Crystal & Space group & Case & Functional & Remark & Result \\
\hline
amorphous In2O3 & - & reaction In-O + NH3 → In-NH2 + H-O of one molecule with one In-O bond, at one 2.24 Å bond picked as typical, with the attacked In bonded to 6 O, and the leaving O to 4 In at angles of 99°, 100° and 103° to the bond & r2SCAN+rVV10 & barely checked against measurements; a learned potential made the glass; other bonds change too; probably about 0.2 eV too low, to judge by coupled cluster on molecules; the search is unsure in glasses with a metal; includes the molecule's move from another atom, where it may react more easily; the attacked bond doesn't fully break & activation energy relative to the molecule's lowest-energy state next to the bond 0.92 eV \\
cristobalite-like GeSe2 & I-42d & point defect Pd_{Ge} & HSE06 hybrid DFT & - & zero-phonon line energy E_ZPL for capture of a hole by the defect with charge -2 1.58 eV; lattice relaxation energy for hole capture by the -2 charge state 0.33 eV; average phonon energy for hole capture in charge state -2 18 meV; lower-bound estimate of the Huang–Rhys parameter S for hole trapping in charge state -2 18.2; classical hole capture barrier (q = -2) 1.18 eV; peak photon energy emitted if hole capture by the -2 charge state is radiative 1.25 eV \\
gas-phase protolysis MoHCp(CO)3 + HCl → MoHCl(CO)3 + CpH & - & - & PW6B95-D3(BJ)//ωB97X-D3(BJ) & the same calculation in ωB97M-V missed its lab check on activation energies & enthalpy barrier at 298 K with respect to the free reactants on the singlet potential energy surface 144.7 kJ/mol \\
Si(111) whose top-layer Si atoms each carry one F & - & etch step (*Si)3Si• + PF5(g) → (*Si)3SiF + PF4(g) (the dangling bond taking F from PF5), 1.15 nm² slab cell & r2SCAN+rVV10 & a structure isn't fully relaxed & zero-point correction to the apparent activation barrier, measured from the separated reactants -0.02 eV; zero-point correction to the adsorption energy before reaction 0.01 eV; change in zero-point energy from the separated reactants to the separated products -0.06 eV \\
amorphous In-Ga-Zn oxide (In:Ga:Zn = 3:2:1) & - & O atom (bonded to 2 In and 1 Zn at 1.93 to 2.14 Å), defect-free, quenched sample 8 & r2SCAN meta-GGA & such values missed their lab check; a learned potential made the glass & C_Q (e²qQ/h) of ¹⁷O 3.91 MHz; quadrupolar asymmetry parameter η_Q 0.69 \\
quartz (SiO2) & P3221 & Zr_{Si}–S_{O} complex, charge +1, spin 1/2, about C1 symmetry, nucleus: Zr with 5 O at 1.90 to 2.57 Å and 1 S at 2.75 Å, part of the defect, 2.75 Å from the atom with the most spin & r2SCAN on HSE06 geometries & - & ⁹¹Zr nuclear quadrupole coupling constant (NQCC) -78.8 MHz; spin density integrated over the atom's Voronoi cell -0.012 electrons \\
a-In-Ga-O (cation ratio In:Ga = 1:2) & - & Ga atom (bonded to 5 O at 1.84 to 2.05 Å), no defects, quench #5 & r2SCAN meta-GGA & such values missed their lab check; a learned potential made the glass & ⁷¹Ga quadrupolar coupling constant C_Q -14.9 MHz; quadrupolar asymmetry parameter η_Q 0.18 \\
distorted, bare (100) slab of cubic TaN & - & surface N atom (bonded to 5 Ta, and to Si of the adsorbate; 0.6 Å below the adsorbate-free surface's top heavy atom) beside intact adsorbed SiH2(NHtBu)2, adsorbed at a surface density of 0.65 × 10¹⁴ per cm² & r2SCAN ΔSCF on r2SCAN+rVV10 geometries & its lab check passed, but had no case like this; the thin slab distorts; the surface is metastable, as it has a lower form; the slab is probably too thin, so it may be 0.4 eV off & binding energy of the N 1s photoemission line (zero at the Fermi level, calibrated using one measured line) 398.07 eV; ΔE_B(N 1s) relative to the substrate line -0.35 eV; initial-state contribution to the N 1s core-level shift relative to the substrate peak -0.69 eV; ΔBE_final(N 1s) vs. substrate peak 0.34 eV \\
interstitial O near the interface of amorphous Al2O3 on amorphous In3GaZn2O8 & - & 1.3 Å into the amorphous Al2O3 from interface 1, bonded to 2 O at charge +2, bonded to 3 Al at charge -2 & TASK & one site in one model; includes a wider rearrangement of the stack; the defect moves or rebonds away from this site; not converged with the cell's size; its depth differs with its charge; the same calculation in HSE06 missed its lab check & disproportionation energy U_eff for 2 D^q → D^(q+1) + D^(q−1), q = 0 0.31 eV; disproportionation energy U_eff for 2 D^q → D^(q+1) + D^(q−1), q = -1 -0.09 eV \\
initially bare Mo(100), after adsorbing 7.6 Br per nm² & - & reaction HBr(g) → Br(surface) + 1/2 H2(g), 0.79 nm² cell & r2SCAN+rVV10 & this method missed its lab check; r2SCAN+rVV10's magnetism here may be an artefact & ΔE_r averaged over coverage from 0 to this value -2.51 eV \\
gaseous iBu & - & name: isobutyl radical & binary-encounter-Bethe (BEB) theory on G0W0 levels//ωB97X-D3(BJ) & this method missed its lab check & peak electron-impact total ionization cross section (TICS) 11.9 Å² \\
hydroxylated monoclinic HfO2(-111) slab carrying 2.3 bridging and 2.3 terminal OH groups per square nanometer & - & gain peak (mostly the C-H stretch of CH bonded to two C and Ru; the higher in wavenumber of 2 such) in the infrared difference spectrum (after less before, reacting groups only, field normal to the surface, 20 cm-1 line width) of the step O-H* + Ru(EtCp)(dmpd) → O-Ru(EtCp)* + Hdmpd (dmpd = 2,4-dimethylpentadienyl), 1.3 nm² per periodic cell & r2SCAN+rVV10 & not checked against measurements; the product may have lower forms & increase in I_IR per cell, reported as one line of the same peak amplitude 1.3 km/mol \\
uncovered (110) surface of GeO2 in the rutile structure & - & reaction Ge(HCOO)3* + HCOOH(g) → Ge(HCOO)4* + H* (on O) at a top Ge atom (originally bonded to 5 O), 1.43 nm² slab cell & RPBE//r2SCAN+rVV10 & not checked against measurements; a state may be metastable; sensitive to the slab's thickness & energy change on ligand uptake -0.01 eV \\
conversion of adsorbed RhCl(PF3)2 and adsorbed aluminum into adsorbed Rh(PF3)2 and adsorbed AlCl on Rh(211) & - & - & harmonic transition-state theory on optB88-vdW//rev-vdW-DF2 & the same calculation in rev-vdW-DF2 missed its lab check on barriers; a bond is so stretched that an adsorbate may be little more than its pieces; the barrier may be far too high, as the path may not begin at the reactant's lowest pose; the path may not begin at the reactant's pose; further bonds break past the saddle & common logarithm of the rate constant of the forward reaction in s⁻¹ per site, at 200 °C and unit coverages 5.1; common logarithm of the rate constant of the forward reaction in s⁻¹ per site, at 300 °C and unit coverages 6.3; common logarithm of the rate constant of the forward reaction in s⁻¹ per site, at 400 °C and unit coverages 7.2 \\
wurtzite GaN & - & Mn_{Ga}–B_{Ga} complex, charge 0, C1 symmetry, local vibrational mode: the 3rd highest of 9 & r2SCAN meta-GGA & may lie within the host's longitudinal optical band & harmonic vibrational frequency 752 cm-1; harmonic wavenumber ν̃ after ¹¹B → ¹⁰B isotope substitution of the defect boron atom 765 cm-1 \\
a 6-atom Al cluster on bare rutile TiO2(110) & - & lowest form found, unreacted with the surface & rev-vdW-DF2 & the same calculation in r2SCAN+rVV10 missed its lab check; a much lower form counts as reacted only by a slightly stretched bond; rests on an intact structure that is metastable against reacting with the surface; depends on the slab's thickness & energy per atom relative to the bulk metal -0.21 eV; per-atom atomisation energy of the adsorbed cluster into gas-phase atoms, leaving the clean slab 3.56 eV \\